Calculated properties

We ran r2SCAN on AgCNH2S2 [I-42d] and found that its bulk over shear modulus is 2.24, its longitudinal sound speed is 4.01 km/s, its transverse sound speed is 2.12 km/s, its mean sound speed is 2.37 km/s, its Debye temperature is 294 K and its minimum lattice thermal conductivity is 0.79 W/(m K).

We ran r2SCAN on tetragonal HfY4As5 [I4/m] (remark: metallic, and in good metals electrons carry most of the heat) and found that its bulk over shear modulus is 1.44, its longitudinal sound speed is 5.22 km/s, its transverse sound speed is 3.13 km/s, its mean sound speed is 3.46 km/s, its Debye temperature is 360 K and its minimum lattice thermal conductivity is 0.78 W/(m K).

When cubic PdRhMgGe [F-43m] is calculated with r2SCAN, the absorption of a small sphere in water (400 to 700 nm) is 21 μm²/μm³ and the absorption of a small sphere in water (700 to 1350 nm) is 9.6 μm²/μm³.

We ran r2SCAN+rVV10 on rhombohedral ScLaTe2 [R3m] and found that its plasma frequency is 1.79 eV, its rms Fermi velocity is 2.84 ×10⁵ m/s, its resistivity times mean free path is 47.4 ×10⁻¹⁶ Ω m², its lowest plasma frequency is 1.59 eV, its highest plasma frequency is 1.88 eV and its resistivity times mean free path along best axis is 45.8 ×10⁻¹⁶ Ω m².

We ran HSE06 on monoclinic BaTcP2O8 [C2/m] and found that its calculated least direct gap is 3.40 eV.

When BaLaAu2Sb2 [P63/mmc] is calculated with r2SCAN+rVV10, the mean Bader basin volume (Ba) is 28.7 Å³, the mean Bader basin volume (La) is 21.7 Å³, the mean Bader basin volume (Au) is 27.8 Å³ and the mean Bader basin volume (Sb) is 33.0 Å³.

When Ca2TaIr3 [P63/mmc] is calculated with r2SCAN, the quadrupole coupling size (Ta) is 2637 MHz and the highest NQR line (Ta) is 565 MHz.

We ran r2SCAN on tetragonal Sn4Zn3ScBa2 [P-4m2] and found that its colour CIELAB (L*) is 77, its colour CIELAB (a*) is 0.00, its colour CIELAB (b*) is 2 and its colour CIELAB (C*) is 2.

We ran r2SCAN+rVV10 on rhombohedral RhTb7I12 [R-3] and found that its volume is 36.9 Å³/atom.

We ran r2SCAN+U on monoclinic Mn3Y2Sb3O14 [C2/m] and found that its magnetisation is 0.18 T.

When La2Rh4PdGe3 [P-4m2] is calculated with r2SCAN, the reflectance (450 nm) is 47 %, the reflectance (550 nm) is 53 %, the reflectance (633 nm) is 56 % and the reflectance (650 nm) is 56 %.

We ran r2SCAN+rVV10 on CaSn2Te4 [Cmcm] and found that its colour CIELAB (L*) is 74, its colour CIELAB (a*) is 2, its colour CIELAB (b*) is -3 and its colour CIELAB (C*) is 4.

We ran r2SCAN on Ce5Am2O13 [R3m] and found that its nearest neighbours (Am–O) is 2.21 Å and its nearest neighbours (Ce–O) is 2.30 Å.

When triclinic C8H9NO4S [P-1] is calculated with r2SCAN+rVV10, the elastic constant (C11) is 23.6 GPa, the elastic constant (C12) is 6.0 GPa, the elastic constant (C13) is 12.8 GPa, the elastic constant (C22) is 22.5 GPa, the elastic constant (C23) is 7.6 GPa and the elastic constant (C33) is 15.8 GPa.

We ran r2SCAN on cubic AlMg22La6 [Fm-3m] and found that its volume is 26.4 Å³/atom.

When rhombohedral ScF3 [R-3c] is calculated with r2SCAN, the mean electron effective mass is 1.90 m_e.

When tetragonal MgCs3H5 [I4/mcm] is calculated with r2SCAN, the electron mass (in the ab plane) is 1.2 m_e and the electron mass (along c) is 0.61 m_e.

We ran r2SCAN+U+rVV10 on trigonal Mo3SeBr7 [P3m1] and found that its field gradient Vzz (Mo) is -1.26 ×10²¹ V/m², its field gradient's asymmetry (Mo) is 0.54, its quadrupole coupling size (Mo) is 0.673 MHz, its highest NQR line (Mo) is 0.192 MHz, its field gradient Vzz (Se) is -8.17 ×10²¹ V/m² and its field gradient's asymmetry (Se) is 0.00.

We ran r2SCAN+U+rVV10 shifted to the HSE06 gap on tetragonal CoAg2Br4 [I-42m] and found that its onset of direct absorption at 1 per μm is 3.44 eV, its calculated onset above band gap is 0.27 eV, its onset of direct absorption at 10 per μm is 3.76 eV, its direct absorption at 589 nm is 0.00 per μm and its efficiency of an ideal solar cell 0.5 μm thick by direct absorption is 1.5 %.

When Cs3LiFeO4 [Cc] is calculated with r2SCAN+U, the mean electron effective mass is 6.90 m_e.

We ran r2SCAN on SrCuSn2 [Cmcm] and found that its electrons per atom (filled shells, Cu 3d) is 9.8, its band centre from the Fermi level (filled shells, Cu 3d) is -3.29 eV, its electrons per atom (filled shells, Sn 5s) is 1.6, its band centre from the Fermi level (filled shells, Sn 5s) is -7.44 eV, its electrons per atom (filled shells, Sn 5p) is 3.2 and its band centre from the Fermi level (filled shells, Sn 5p) is -2.61 eV.

When rhombohedral TaZr3Sc3N8 [R-3m] is calculated with r2SCAN, the electrons per atom (filled shells, N 2p) is 4.2 and the band centre from the Fermi level (filled shells, N 2p) is -4.28 eV.

When Nb2Ge [I4/mmm] is calculated with r2SCAN, the bulk modulus is 180 GPa.

We ran r2SCAN on ScPtP [P-62m] and found that its reflectance (450 nm) is 46 %, its reflectance (550 nm) is 46 %, its reflectance (633 nm) is 46 % and its reflectance (650 nm) is 46 %.